Computed values

When orthorhombic Ni₅CrO₄(BO₃)₂ (Pmc2₁) is calculated with r2SCAN+U, the states at the Fermi level is 0.034 per eV per atom.
When tetragonal MgTi₂Al₂ (P4/mbm) is calculated with r2SCAN meta-GGA, the states at the Fermi level is 0.86 per eV per atom.
We ran r2SCAN meta-GGA on tetragonal CaRh₂Al₂ (P4/nmm) and found that its mean Bader charge (Ca) is 1.43 e, its mean Bader charge (Rh) is -2.40 e and its mean Bader charge (Al) is 1.68 e.
When monoclinic PbVO₂(PO₄) (P2₁/c) is calculated with r2SCAN + SOC, the valence spin splitting is 0.00 meV, the valence spin splitting coefficient α is 0.00 eV Å, the conduction spin splitting is 0.00 meV and the conduction spin splitting coefficient α is 0.00 eV Å.
We ran r2SCAN+U on Rb3NiF7 (P4/mbm) and found that its distance to the next valence band is 0.00 eV.
We ran r2SCAN meta-GGA on HfZr4O (C2/c) and found that its elastic constant (C11) is 218 GPa, its elastic constant (C12) is 82.5 GPa, its elastic constant (C13) is 74.2 GPa, its elastic constant (C22) is 197 GPa, its elastic constant (C23) is 96.3 GPa and its elastic constant (C33) is 198 GPa.
We ran r2SCAN meta-GGA on orthorhombic YPd₂Zn₁₀ (Fmmm) and found that its permittivity at 633 nm (ε1) is -12 and its permittivity at 633 nm (ε2) is 12.
When orthorhombic Ra₂HoCu₂CoO₇ (Pmmm) is calculated with r2SCAN+U, the distance to the next valence band of its spin is 0.01 eV.
When monoclinic C₇H₁₃BCl₃NTi (P2₁) is calculated with r2SCAN+rVV10, the distance to the next valence band is 0.00 eV.
When tetragonal CaEu₂AsBr₃ (P4/mmm) is calculated with r2SCAN+rVV10, the sunlight absorbed by an opaque piece is 82 %, the daylight through a 10 nm film is 72 %, the width of hyperbolic range is 0.00 eV and the mean interband ε2 from 800 to 2500 nm is 2.7.
We ran r2SCAN meta-GGA on orthorhombic Sc₂Mg₃Al₂ (Cmmm) and found that its plasma frequency is 3.29 eV, its rms Fermi velocity is 4.33 ×10⁵ m/s, its resistivity times mean free path is 21.3 ×10⁻¹⁶ Ω m², its lowest plasma frequency is 2.58 eV, its highest plasma frequency is 3.86 eV and its resistivity times mean free path along best axis is 15.5 ×10⁻¹⁶ Ω m².
We ran r2SCAN meta-GGA on orthorhombic Rb₂Ni₂PdS₄ (Fmmm) and found that its electron mass (along b) is 0.69 m_e, its electron mass (along c) is 1.5 m_e and its electron mass (along a) is 3.7 m_e.
We ran r2SCAN meta-GGA on orthorhombic CaCu₆Sn₆ (Immm) and found that its mean Bader basin volume (Ca) is 13.7 Å³, its mean Bader basin volume (Cu) is 14.5 Å³ and its mean Bader basin volume (Sn) is 23.2 Å³.
We ran r2SCAN+rVV10 on rhombohedral InZr₄S₈ (R3̄m) and found that its absorption of a small sphere in water (400 to 700 nm) is 9.8 μm²/μm³ and its absorption of a small sphere in water (700 to 1350 nm) is 5.0 μm²/μm³.
When monoclinic BaCaSiO₄ (P2₁/m) is calculated with r2SCAN meta-GGA, the mean Bader basin volume (Ba) is 24.6 Å³, the mean Bader basin volume (Ca) is 11.9 Å³, the mean Bader basin volume (Si) is 2.8 Å³ and the mean Bader basin volume (O) is 16.6 Å³.
When Cs₃HSe₂O₈ phase III is calculated with r2SCAN shifted to the HSE06 gap, the refractive index at long wavelengths is 1.63, the electronic permittivity is 2.64, the refractive index at 589 nm is 1.64, the birefringence at long wavelengths is 0.048, the birefringence at 589 nm is 0.050 and the Abbe number is 59.
We ran r2SCAN meta-GGA on tetragonal LaGdPd₂P₂O₂ (P4mm) and found that its nearest neighbours (Gd–O) is 2.31 Å, its nearest neighbours (La–O) is 2.38 Å and its nearest neighbours (Pd–P) is 2.39 Å.
When trigonal CaCr(PO₄)₂ (P3̄) is calculated with r2SCAN+U, the energy above hull is 74 meV/atom and the density is 3.45 g/cm³.
We ran r2SCAN+rVV10 on orthorhombic AgBi₂SnS₅ (Cmc2₁) and found that its nearest neighbours (Ag–S) is 2.44 Å, its nearest neighbours (Sn–S) is 2.55 Å and its nearest neighbours (Bi–S) is 2.66 Å.
We ran r2SCAN + SOC on triclinic C₂₄H₁₀Br₂F₈N₄ (P1̄) and found that its valence spin splitting is 0.00 meV, its valence spin splitting coefficient α is 0.00 eV Å, its conduction spin splitting is 0.00 meV and its conduction spin splitting coefficient α is 0.00 eV Å.
When orthorhombic HfRh₂ (Pnma) is calculated with r2SCAN meta-GGA, the unscreened plasma energy of free electrons is 2.51 eV, the least unscreened plasma energy over polarisations is 2.23 eV, the lowest plasmon is 10.60 eV, the sunlight absorbed by an opaque piece is 43 %, the daylight through a 10 nm film is 22 % and the width of hyperbolic range is 0.00 eV.
We ran r2SCAN meta-GGA on the 99Ru Mössbauer parameters of orthorhombic HfNb₂Ru₅B₂ (Cmmm) and found that its mean isomer shift against Ru metal is -0.12 mm/s.
We ran r2SCAN+rVV10 on tetragonal SrYBi (I4/mmm) and found that its plasma frequency is 2.46 eV, its rms Fermi velocity is 3.95 ×10⁵ m/s, its resistivity times mean free path is 34.9 ×10⁻¹⁶ Ω m², its lowest plasma frequency is 1.02 eV, its highest plasma frequency is 2.93 eV and its resistivity times mean free path along best axis is 25.2 ×10⁻¹⁶ Ω m².
When ZnNiTi(PO4)3 (R3c) is calculated with r2SCAN+U, the net moment is 0.06 μB/atom.